DFT results

SrMg2Ti2O7 (P1) by DFT (PBEsol) (remark: doubtful: it relaxed to a cell whose proportions differ from the given one's by over 8%) -> hole mass (harmonic mean over directions) 1.788 m_e, energy relative to the Imm2 order 32.04 meV/atom